DFT results

According to DD-PBE0, one added water molecule (whole or as two hydroxyls) in amorphous Ga-Zn oxide (Ga:Zn = 2:1) (at a site beside a void where it rests at charge 0 as two hydroxyls, with O bonded to Zn at 1.98 Å, Zn at 2.31 Å, and O bonded to Ga at 1.91 Å, Zn at 1.98 Å) (remark: a learned potential made the glass; not checked against measurements, and a related check on crystals missed; one site in one model; includes a lasting rearrangement of the glass) has an energy as two hydroxyls less that as the whole molecule of 0.02 eV.
According to r²SCAN+rVV10, H2 adsorbed on amorphous Si3N4 with 4.3 NH2 and 4.3 NH per nm², carrying the product of N-H* + Mo(NMe2)4 → N-Mo(NMe2)3* + HNMe2 (1.16 nm² cell) (remark: one patch of a glass that a learned potential made; the reference surface relaxed to a lower form; the slab has a lower form) has a change in the cell's dipole moment on adsorption (positive if its positive end points outward) of 0.07 e Å, a zero-point correction to the adsorption energy of 0.19 eV and a harmonic entropy of adsorption (250 °C, 1 bar) of -132 J/(mol K).
At the r²SCAN molecular dynamics level, one impact of a neutral 50 eV Ar atom on F/Si(100) at a coverage of 13.5 atoms/nm² (starting from the clean p(2×2) buckled-dimer surface) (incident at 75° from the normal, on a line that passes 1.42 Å from F 0.9 Å above the top and 1.69 Å from F 0.3 Å above the top, slab at 0 K, depths below the host's highest atom, negative above it) (remark: one trajectory, not a mean) shows a kinetic energy of the slab (at 26 fs) of 0.19 eV, a kinetic energy of the slab (at 30.2 fs) of 0.20 eV, a kinetic energy of the slab (at 40.5 fs) of 1.18 eV, a kinetic energy of the slab (at 56.5 fs) of 3.35 eV, a kinetic energy of the slab (at 87.4 fs) of 2.01 eV and a kinetic energy of the slab (at 118.2 fs) of 2.11 eV.
According to ωB97X-D3(BJ), an intermediate of the gas-phase reaction Hf(CH3O)(MeCp)2(CH3) + cyclo[OSiH2OSiH2] → Hf(OSiH2OSiH2OCH3)(MeCp)2(CH3) (singlet, with both the old and the new bonds; second reactant: a molecular model of a siloxane ring of two Si; surface modeled: silica) has a Hf-O distance (bond that the reaction breaks) of 2.28 Å, a Hf-O Mayer bond order (bond that the reaction breaks) of 0.35, a Si-O distance (bond that the reaction breaks) of 1.77 Å, a Si-O Mayer bond order (bond that the reaction breaks) of 0.75, a Hf-O distance (bond that the reaction forms) of 2.19 Å and a Hf-O Mayer bond order (bond that the reaction forms) of 0.39.
At the ωB97M-V//r²SCAN+rVV10 level, the reaction Hf(acac)4* → Hf vacancy + Hf(acac)4(g) at a top Hf atom (originally bonded to 5 F and 1 O) on amorphous-phase HfO₂, θ(F) = 6.7 nm⁻² (1.19 nm² cell) (remark: not checked against measurements; a state may be metastable; crowded by its periodic images; one patch of a glass that a learned potential made; the surface is metastable, as it has a lower form) shows a desorption energy of the etch product of 5.09 eV.
According to rev-vdW-DF2, Ir(acac)3 adsorbed on Al-precovered Ir(111) (11.2 Al/nm²) (1.61 nm² cell, acac: acetylacetonate) (remark: the search may have missed a lower arrangement of the layer) has a net Bader charge on the adsorbate of -0.15 e, a work function change on adsorption of -0.36 eV and a highest harmonic wavenumber of the adsorbate of 3104 cm-1.
At the PW6B95-D3(BJ)//ωB97X-D3(BJ) level, the gas-phase reaction Hf(CH3O)(MeCp)2(CH3) + Si(OH)(NH2)3 → Hf(OSi(NH2)3)(MeCp)2(CH3) + CH3OH (second reactant: a molecular model of a silanol on nitride; surface modeled: silicon nitride) (remark: not checked against measurements) shows a reaction enthalpy at 298 K of -27.8 kJ/mol.
According to CCSD(T)//PBE0-D3(BJ), the gas-phase reaction RhF3 + H2 → RhHF2 + HF (remark: not checked against measurements; the program warned about an electronic state; oxidative addition wasn't searched) has an activation enthalpy at 298 K (one step, from separated reactants) of -24.7 kJ/mol.
At the HSE06-D3(BJ)//r²SCAN+rVV10 level, the reaction Mg(CH3)* + Cl* → Mg vacancy + MgCl(CH3)(g) at a top Mg atom (originally bonded to 5 Cl) on MgCl2(10-14) (1.56 nm² cell) (remark: not checked against measurements) shows a desorption energy of the etch product of 2.84 eV.
At the rev-vdW-DF2 level, a single Ti-for-Al substitution in the surface plane of IrAl(110) with mixed Al/Ir termination (remark: this method missed its lab check on pure metals) shows a substitution energy (Ti taken from solid Ti, Al returned to solid Al) of 0.05 eV and a segregation energy (from the like site 4.4 Å deep, negative if this site is favored) of 0.10 eV.
At the HSE06-D3(BJ)//r²SCAN+rVV10 level, the etch step CH2F2(g) → CH2F (on 1 Ge) + F (on 1 Ge) (CH2F2 breaking its C-F bond) on Ge(100) (clean, p(2×2), buckled dimers) (1.28 nm² cell) (remark: its k-points omit Γ, so the gap may be too wide) shows a calculated gap of the thin slab with its surface states (before the step) of 0.75 eV, a highest occupied level of the slab (before the step, relative to vacuum) of -5.08 eV, a lowest unoccupied level of the slab (before the step, relative to vacuum) of -4.33 eV, a calculated gap of the thin slab with its surface states (at the transition state) of 0.82 eV and a calculated gap of the thin slab with its surface states (with the products adsorbed) of 0.78 eV.
At the HISS level, oxygen vacancy near the a-SiO₂/a-InGaZnO₄ interface (model 2) (2.3 Å into the amorphous InGaZnO4 from interface 1, total charge +2, reaction: H in the O vacancy + H on a nearby anion → the vacancy + H2) (remark: one path at one site in one model; an end point may not be fully relaxed; may include a change elsewhere in the stack; the path dips below its start; the reactants have a lower arrangement; no saddle lies above both ends; not checked against measurements) shows a forward barrier of 1.40 eV.
At the optB88-vdW//rev-vdW-DF2 level, decomposition of adsorbed CCHC(C)CHCCHC to adsorbed CCHC(C)CHC and adsorbed CHC on the Ru(101̄1) surface (remark: not checked against measurements) shows a reaction energy (each species adsorbed separately) of -0.07 eV.
At the PBEsol + non-self-consistent spin-orbit coupling on rescaled r²SCAN geometries level, a free-standing 0.44 nm thick (0001) film of NbSi2 (P6222) (2 atomic layers, 300 K, current along [11-20]) (remark: not checked against measurements) shows a ballistic conductance per width (Fermi level shifted by -0.2 eV) of 3.25 G₀/nm, a ballistic conductance per width (Fermi level shifted by -0.1 eV) of 3.36 G₀/nm, a ballistic conductance per width (Fermi level shifted by +0.1 eV) of 3.52 G₀/nm and a ballistic conductance per width (Fermi level shifted by +0.2 eV) of 3.20 G₀/nm.
According to PBE0-D3(BJ)//ωB97X-D3(BJ), the reaction AgCl(PH₃)(g) → AgCl(g) + PH₃(g) (remark: not checked against measurements) has a bond dissociation energy at 0 K of 1.37 eV.
At the rev-vdW-DF2 level, SiF₄(ads) on CoSi₂(110) with Co/Si termination (remark: this method missed its lab check) shows an adsorption energy (negative if bound) of -0.22 eV and a formation energy (against HF(g), SiH4(g) and H2(g)) of -5.37 eV.
At the B2GP-PLYP-D3(BJ)//ωB97X-D3(BJ) level, the gas-phase dissociative electron attachment e⁻ + ZrCl2Br → ZrClBr⁻ + Cl (remark: not checked against measurements; a ground state's spin is unsure) shows a thermochemical threshold energy at 0 K of 3.77 eV.
At the HSE06 on r²SCAN geometries level, an O atom (bonded to 1 In, 1 Ga and 1 Zn; 3.71 Å from the defect) at an O vacancy (charge 0; the missing O was bonded to 1 In, 1 Ga and 1 Zn; nearest metals Zn at 1.7 Å, Ga at 1.7 Å, In at 2.5 Å, Ga at 2.6 Å and In at 2.9 Å) in amorphous form of InGaZnO₄ (remark: such values missed their lab check; a learned potential made the glass; includes a lasting rearrangement of the glass) shows a quadrupole coupling C_Q of ¹⁷O of 5.58 MHz.
At the HSE06 level, hafnium substituting for beryllium (Hf_Be) in wurtzite BeO (charge +2) shows a distance from Hf to O (the 3 nearest O) of 1.90 Å and a distance from Hf to O (the 4th nearest O) of 1.94 Å.
According to TASK on r²SCAN+rVV10 geometries, 2H-MoS2 (P63/mmc) with P on 1% of the S sites (3.7×10²⁰ cm⁻³) (bulk layered crystal, periodic array of neutral dopants, at the undoped r2SCAN+rVV10 lattice, no spin-orbit coupling) (remark: the same calculation in HSE06 missed its lab check) has an optical effective mass of the holes of 0.788 m_e and a unscreened plasma energy of 0.803 eV.
According to ωB97M-V//ωB97X-D3(BJ), the gas-phase dissociation ZnEt(OEt)⁺ → Zn(OEt) + C2H5⁺ (remark: not checked against measurements) has a dissociation energy at 0 K of 2.18 eV.
At the r²SCAN+rVV10 level, rock salt GaN with Sc on 50% of the cation sites (stress-free, one quasi-random Ga24Sc24N48 cell) (remark: this method missed its lab check) shows an energy relative to the wurtzite phase of 66.2 meV per formula unit.
According to ωB97M(2)//PBE0-D3(BJ), the gas-phase reaction ZnH(OiPr) → ZnH + OiPr (remark: not checked against measurements) has a bond dissociation enthalpy at 298 K of 381.4 kJ/mol.
At the LDA level, Co-doped tetragonal (P42/nmc) HfO₂ with Co on 6.25% of cation sites and compensating vacancies on 3.12% of O sites (stress-free, one quasi-random Hf30Co2O62 cell) (remark: not checked against measurements; the tetragonal cell is distorted, and is tetragonal only on average) shows a shortest edge of the pseudocubic cell of 5.002 Å, a middle edge of the pseudocubic cell of 5.009 Å and a longest edge of the pseudocubic cell of 5.077 Å.
At the scalar-relativistic CCSD(T) level, a pair of neutral Ba and Ta atoms in vacuum (lowest electronic state found, head-on collision, by centre-of-mass energy) (remark: not checked against measurements; lacks spin-orbit coupling, which matters here; less sure, as one determinant describes the pair poorly) shows a distance of closest approach (at 1 eV) of 2.229 Å, a distance of closest approach (at 3 eV) of 2.057 Å and a distance of closest approach (at 10 eV) of 1.826 Å.
According to r²SCAN on r²SCAN+rVV10 geometries, a B atom (in C6H19BHfN3O2; bonded to 2 O, and to O of the surface) of the adsorbed product of the step B-O-H* + Hf(NMe2)4 → B-O-Hf(NMe2)3* + HNMe2 (earlier: BCl3 binds at O-H and loses Cl as HCl, then H2O replaces the grafted group's Cl with OH, releasing HCl (twice)) on α-cristobalite SiO2(101) with 4.9 single silanols per nm² (coverage 0.61 per nm²) (remark: the product may have lower forms; less sure, as electrons probably drifted into a level that the hole pulls down) has a Bader charge of B (with the core hole, counting its charge) of 2.10 e and an adsorbate's gain of Bader electrons with the core hole (which overstates the charge transfer) of 0.43.
At the rev-vdW-DF2 level, an adlayer of atomic Mo on Si-terminated Mo5Si3(110) (1.01 nm² cell) (remark: not checked against measurements) shows a mean formation energy per adsorbate (1.0 per nm², against Mo(s)) of 1.62 eV, a mean formation energy per adsorbate (14.9 per nm², against Mo(s)) of 0.57 eV and a mean formation energy per adsorbate (17.9 per nm², against Mo(s)) of 0.72 eV.
According to ωB97M-V//ωB97X-D3(BJ), the gas-phase dissociative ionization e⁻ + TaF4(NHMe) → TaF3(NHMe) + F⁺ + 2 e⁻ (remark: not checked against measurements) has a thermochemical threshold energy at 0 K of 23.69 eV.
At the LAK on r²SCAN geometries level, an In atom (bonded to 5 O; 3.60 Å from the defect) at an O vacancy holding one H (charge +1; as H on metal; the missing O was bonded to 2 In and 1 Zn; nearest metals Zn at 1.8 Å, In at 2.0 Å, In at 2.3 Å, In at 3.3 Å and Zn at 3.5 Å) in amorphous InGaZnO_x (In/Ga/Zn molar ratio 2/1/3) (remark: such values missed their lab check, which had only other elements; a learned potential made the glass) shows a quadrupole coupling C_Q of ¹¹⁵In of -134 MHz.
According to rev-vdW-DF2//r²SCAN+rVV10, the reaction MoO2Cl2 → MoOCl2* + O* at a full inhibitor layer of 3-hexyne (bound by hexyne → C6H9* + ½ H2; 3.4 per nm²) on bare W(110) slab (1.48 nm² cell) (remark: not checked against measurements) has a reaction energy (from the separated reactants to the adsorbed products) of -2.80 eV.
At the PBEsol ΔSCF on r²SCAN+rVV10 geometries level, an O atom (bonded to C; O-C 1.14 Å; one of 3 alike) of intact adsorbed Mo(CO)6 on p(2×1)-O/Mo(110) (0.5 ML, threefold hollow) (coverage 0.89 per nm²) (remark: its lab check passed, but had no case like this; at best metastable, as a reacted form is lower) shows a core-level O 1s binding energy (from the Fermi level, calibrated to one measured line) of 532.78 eV.
At the B2GP-PLYP-D3(BJ)//ωB97X-D3(BJ) level, the gas-phase dissociative ionization e⁻ + Ni(CO)3(CNMe) → Ni(CO)2(CNMe)⁺ + CO + 2 e⁻ (CNMe: methyl isocyanide) (remark: not checked against measurements; the double hybrid and the other functionals disagree) shows a thermochemical threshold energy at 0 K of 10.17 eV.